Calculated properties

Within r2SCAN meta-GGA, Ag2CuAl9 [P-3, No. 147] is found to have an a of 5.575 angstrom and a unit-cell parameter c of 7.105 angstrom.